DFT-PBEsol predicts that CP4Zr4 (I4/mmm) (+1.5% (001) biaxial strain) has an ε_⊥ (normal to the (001) plane) of -1.887 %.